According to r²SCAN on HSE06 geometries, the silver-vacancy pair (AgZn–VO) in zincite (ZnO) (charge 0, spin 1/2, about Cs symmetry, nucleus: Ag with 3 O at 2.33 to 2.34 Å, part of the defect and with the most spin) (remark: transition-metal guests' couplings missed their lab check; this charge is never the stable one) has an axial component b of the ¹⁰⁷Ag hyperfine tensor (A∥ = A_iso + 2b) of -11.4 MHz.